HSE06 hybrid DFT predicts that AgCuZnSnTe4 (I-4) has a theoretical energy band gap of 0.63 eV. r²SCAN+rVV10 predicts that ordered BiTe0.5S2.5 (Cmcm, no. 63) has a theoretical energy band gap of 0.44 eV.